* thermal ALD of CuAl2 on Al/Cu-terminated θ-CuAl2(101) from Cu(P(CH3)3)Cp, then Al(C2H5)3, doses: 10 Pa for 2 s then 100 Pa for 10 s, with 5 s purges: a mean-field microkinetic model on rev-vdW-DF2 (worse than guessing on published processes) (remark: this model missed its lab check; the precursor already loosens a ligand as it lands; the model has no sink for the precursor's carbon, so any that stays limits growth; saturation is unsure, as dense layers rebuild the surface; unlimited, CVD-like growth from an endless supply of gas, off the film's composition, with solid C favoured; the amount may depend on the film's assumed reach; the co-reactant alone keeps depositing its own metal) net growth per cycle of aluminum at a deposition temperature of 300 °C 470 atoms/nm², net growth per cycle of copper at a deposition temperature of 300 °C 38 atoms/nm², net growth per cycle of aluminum at a deposition temperature of 400 °C 15000 atoms/nm², net growth per cycle of copper at a deposition temperature of 400 °C 40 atoms/nm²
* thermal-mode ALD of NiAl, step 1 Ni(CO)₄, step 2 Al(CH₃)₂Cl, step 3 H₂, on the Al-terminated NiAl(100) growth surface, doses: 10 Pa for 2 s then 100 Pa for 10 s then 100 Pa for 10 s, with 5 s purges: a mean-field microkinetic model on rev-vdW-DF2 (worse than guessing on published processes) (remark: this model missed its lab check; growth from the precursor alone may be false; the model has no sink for the precursor's carbon, so any that stays limits growth; saturation is unsure, as dense layers rebuild the surface; unlimited, CVD-like growth from an endless supply of gas, with solid C favoured; the amount may depend on the film's assumed reach) net growth per cycle of aluminum at a deposition temperature of 400 °C 920 atoms/nm², net growth per cycle of nickel at a deposition temperature of 400 °C 920 atoms/nm²
* thermal ALD cycle Ru₃(CO)₁₂ → purge → AlH(CH₃)₂ → purge for RuAl on the Al/Ru-terminated (110) surface of RuAl, doses: 10 Pa for 2 s then 100 Pa for 10 s, with 5 s purges: a mean-field microkinetic model on r2SCAN+rVV10//rev-vdW-DF2 (worse than guessing on published processes) (remark: this model missed its lab check; growth from the precursor alone may be false; the model has no sink for the precursor's carbon, so any that stays limits growth; saturation is unsure, as dense layers rebuild the surface; the slab's lower magnetic state isn't used; the cycles deposit an excess of the co-reactant's metal, with solid C favoured; the co-reactant alone keeps depositing its own metal) net growth per cycle of aluminum at a deposition temperature of 200 °C 5.6 atoms/nm², net growth per cycle of ruthenium at a deposition temperature of 200 °C 0.014 atoms/nm²
* thermal ALD of Al3Ti on Al-terminated Al3Ti(110) from Ti(N(CH3)2)3Cp, then Al(CH3CH(CH2)CH3)3, doses: 10 Pa for 2 s then 100 Pa for 10 s, with 5 s purges: a mean-field microkinetic model on r2SCAN+rVV10//rev-vdW-DF2 (worse than guessing on published processes) (remark: this model missed its lab check; the model has no sink for the precursor's carbon, so any that stays limits growth; the cycles deposit an excess of the co-reactant's metal, with solid AlN favoured; the co-reactant alone keeps depositing its own metal; not yet steady) net growth per cycle of aluminum at a deposition temperature of 200 °C 3.4 atoms/nm², net growth per cycle of aluminum at a deposition temperature of 300 °C 170 atoms/nm², net growth per cycle of aluminum at a deposition temperature of 400 °C 5600 atoms/nm², net growth per cycle of titanium at a deposition temperature of 400 °C 0.0062 atoms/nm²
* ZrBr₄ → AlI₃ → H₂ thermal ALD cycle for ZrAl₃ on Al-terminated D0₂₃-ZrAl₃(110), doses: 10 Pa for 2 s then 100 Pa for 10 s then 100 Pa for 10 s, with 5 s purges: a mean-field microkinetic model on rev-vdW-DF2 (worse than guessing on published processes) (remark: this model missed its lab check; saturation is unsure, as dense layers rebuild the surface; no growth of ZrAl3, with solid ZrI3 favoured; that may be false, as this functional puts deposition too far uphill; not yet steady) net growth per cycle of aluminum at a deposition temperature of 100 °C 0.0060 atoms/nm², net growth per cycle of zirconium at a deposition temperature of 100 °C 0.0091 atoms/nm²
* thermal-mode ALD of Al₃Ta, step 1 TaI₅, step 2 Al(CH₃)₃, step 3 H₂, on the Al-terminated Al₃Ta(110) growth surface, doses: 10 Pa for 2 s then 100 Pa for 10 s then 100 Pa for 10 s, with 5 s purges: a mean-field microkinetic model on RPBE//rev-vdW-DF2 (worse than guessing on published processes) (remark: this model missed its lab check; growth from the precursor alone may be false; saturation is unsure, as dense layers rebuild the surface; growth, off the film's composition; the amount may depend on the film's assumed reach; the co-reactant alone keeps depositing its own metal) net growth per cycle of aluminum at a deposition temperature of 300 °C 0.19 atoms/nm², net growth per cycle of tantalum at a deposition temperature of 300 °C 0.86 atoms/nm²
* thermal ALD of CuAl on Al/Cu-terminated η2-CuAl(001) (axes b < c < a) from Cu(dmap)2, then Al(CH3)2Cl, then H2, doses: 10 Pa for 2 s then 100 Pa for 10 s then 100 Pa for 10 s, with 5 s purges, dmap: 1-dimethylamino-2-propoxide: a mean-field microkinetic model on rev-vdW-DF2 (worse than guessing on published processes) (remark: this model missed its lab check; growth from the precursor alone may be false; the precursor already loosens a ligand as it lands; the model has no sink for the precursor's carbon, so any that stays limits growth; saturation is unsure, as dense layers rebuild the surface; by-products leave only because the model's crowding weakens their binding; unlimited, CVD-like growth from an endless supply of gas, off the film's composition, with solid C favoured) net growth per cycle of aluminum at a deposition temperature of 300 °C 3.0 atoms/nm², net growth per cycle of copper at a deposition temperature of 300 °C 32 atoms/nm²